SG4 run on rock-salt ScS (space group Fm-3m), In substituting for Sc, 1 in 27 (remark: doubtful: it includes the strain energy of another functional's geometry) finished: substitution energy = 4.0 eV
BLYP run on HfWMo2Si8 (space group Cmmm), neutral Si vacancy (next to 4 Mo, 5 Si and 1 W), 24-atom cell finished: electronic density of states near the Fermi level (within about 0.4 eV) = 0.434 states/eV per atom